First-principles data

With rev-vdW-DF2, we obtain for solid Mo(C4H6)3 (C4H6 has SMILES C=CC=C) (molecular crystal, space group P63/m, 2 formula units per primitive cell, an ordered model of a disordered crystal) (remark: this method missed its lab check on differences between like compounds) a zero-point energy change on sublimation of -1.9 kJ mol⁻¹. Calculations on solid C3H9NOSi (SMILES CC(C)=NO[SiH3]) (molecular solid crystallizing in P21/c, primitive cell containing 4 formula units) with rev-vdW-DF2 (remark: this method missed its lab check on differences between like compounds) yield a zero-point energy change on sublimation of -5.0 kJ mol⁻¹. With rev-vdW-DF2, we obtain for solid In(hfac)(Me)2 (molecular crystal, space group I41/a, 8 formula units per primitive cell, an ordered model of a disordered crystal) (remark: this method missed its lab check on differences between like compounds; the volume may be wrong, to judge by measurements; a free molecule has an imaginary mode) a zero-point energy change on sublimation of -4.1 kJ mol⁻¹. With rev-vdW-DF2, we obtain for solid Y(C5HMe4)3 (C5HMe4 has SMILES Cc1c(C)c(C)[cH-]c1C) (molecular solid crystallizing in R3̄, primitive cell containing 2 formula units) (remark: this method missed its lab check on differences between like compounds) a zero-point energy change on sublimation of -3.5 kJ mol⁻¹. With rev-vdW-DF2, we obtain for Mo₂Cl₁₀ sublimation (molecular solid, orthorhombic Pnma, 4 formula units per unit cell) (remark: this method missed its lab check on differences between like compounds; the crystal's electronic state is unsure) a zero-point energy change on sublimation of -1.9 kJ mol⁻¹. Calculations on the Hf(NO₃)₄ crystal (molecular solid, P21/c, 4 f.u. per primitive cell, assumed isostructural with the titanium analogue) with rev-vdW-DF2 (remark: this method missed its lab check on differences between like compounds) yield a zero-point energy change on sublimation of -3.8 kJ mol⁻¹.